DFT results

[r2SCAN+rVV10] ordered SI0.5Cl0.5 (space group #2): cell volume per atom = 31.1 Å^3/atom
[r2SCAN] stannite-type copper magnesium tin sulfide: average Bader charge of Cu = 0.53 e, average Bader charge of Mg = 1.67 e, average Bader charge of Sn = 1.53 e, average Bader charge of S = -1.06 e
[r2SCAN] RbSc(SeO3)(SeO4) (space group #166): hole effective mass in the ab plane = 6.8 m₀
[r2SCAN] SrPd(PO4)2 (space group #147): modulus of rigidity = 46.4 GPa, elastic modulus = 113 GPa, Poisson ratio (ν) = 0.22, ρ_calc = 4.41 g/cc, bulk modulus = 66.6 GPa, universal anisotropy = 0.60
[HSE06] Tb7PtI12 (space group R-3) (remark: 4f moments left out): max abs(m) in Tb atomic spheres = 0.28 μ_B
[r2SCAN] LaYNi2P2 (lanthanum yttrium nickel phosphide) (space group #164): ωp = 3.29 eV, square root of the mean-square Fermi velocity = 4.07 ×10⁵ m/s, ρ0λ product = 19.2 ×10⁻¹⁶ Ω m², smallest intraband plasma frequency = 1.85 eV, maximum plasma energy ħω_p = 3.81 eV, resistivity scaling figure of merit ρλ for the best axis = 14.7 ×10⁻¹⁶ Ω m²
[r2SCAN+U] NiSnSbO6 (space group #15): enthalpy of formation = -1.40 eV/atom
[r2SCAN+SOC] LiCrO3F (space group #12): SOC-induced valence-band spin splitting = 0.00 meV, k-linear spin-splitting coefficient of the valence band = 0.00 eV Å, spin splitting of the conduction band = 0.00 meV, SOC-induced spin-splitting parameter α (conduction band) = 0.00 eV Å
[r2SCAN+U] Li2VO(P2O7) (space group P21/c): average Bader volume per Li atom = 3.5 Å^3, average Bader volume per V atom = 7.3 Å^3, average Bader volume per P atom = 2.8 Å^3, average Bader volume per O atom = 15.2 Å^3
[r2SCAN] Sc3Rh4P4 (space group Immm): Sc 3d projected DOS at the Fermi level (states/eV per Sc atom) = 0.44, Rh 4d projected DOS at the Fermi level (states/eV per Rh atom) = 0.43, P 3p projected DOS at the Fermi level (states/eV per P atom) = 0.23
[r2SCAN] Cs8HfMo6O24 (space group C2/m): second-order elastic constant C44 = 6.4 GPa, second-order elastic constant C55 = 15.3 GPa, second-order elastic constant C66 = 6.2 GPa, second-order elastic constant C15 = 8.5 GPa, second-order elastic constant C25 = 0.2 GPa, second-order elastic constant C35 = 0.6 GPa
[r2SCAN shifted to the HSE06 gap] CaMgTi2O6 (calcium magnesium titanium oxide) (space group #146): threshold energy for direct absorption of 1 per micrometer = 5.28 eV, theoretical energy difference ΔE (absorption onset minus band gap) = 0.02 eV, threshold energy for direct absorption of 10 per micrometer = 5.36 eV, coefficient of direct absorption for 589 nm light = 0.00 per μm, η_max of an ideal 0.5 μm thick solar cell (direct transitions only) = 0.0 %
[r2SCAN+rVV10] La3YBi4 intermetallic (space group #65): ωp = 1.21 eV, square root of the mean-square Fermi velocity = 4.58 ×10⁵ m/s, ρ0λ product = 161 ×10⁻¹⁶ Ω m², smallest intraband plasma frequency = 1.15 eV, maximum plasma energy ħω_p = 1.30 eV, resistivity scaling figure of merit ρλ for the best axis = 142 ×10⁻¹⁶ Ω m²
[r2SCAN] MgSn intermetallic (space group #38): Fermi-level DOS including spin-orbit effects = 0.43 per eV per atom
[r2SCAN] ScHf7Zr2 intermetallic (space group #65): average interband contribution to Im(ε) in the 800–2500 nm range = 40
[r2SCAN+U] BaWF6 (barium tungsten fluoride) (space group #12): spin splitting between the valence band edges = 3.54 eV, width of the fully spin-polarized energy window above the CBM = 1.01 eV